DFT results

a-SiO2 with 1.4 free OH/nm², ligand transfer O* + CH3COCl → O-CO(CH3)* + Cl*, which hands Cl to a top Si atom (originally bonded to 4 O), 1.45 nm² cell by RPBE//r2SCAN+rVV10 (remark: not checked against measurements; one patch of a glass that a learned potential made; the site is in a strained three-membered ring; the surface is metastable, as it has a lower form) => adsorption energy of the unreacted molecule (negative = exothermic) -0.12 eV, ΔE_rxn (separated reactants → product) -0.39 eV, lowest reaction energy found among the sites, separated reactants to product -0.48 eV
clean (111) surface of silicon in its 2×2 adatom reconstruction, reaction H2S(g) → SH* + H* (dissociative adsorption; SH goes to the Si adatom and H to the Si rest atom) at an adatom and the nearest rest atom (bare Si and bare Si), 1.54 nm² cell by rev-vdW-DF2//r2SCAN+rVV10 (remark: not checked against measurements) => precursor-state adsorption energy before reaction (negative = bound) -0.36 eV, reaction energy ΔE, separated reactants → product -2.08 eV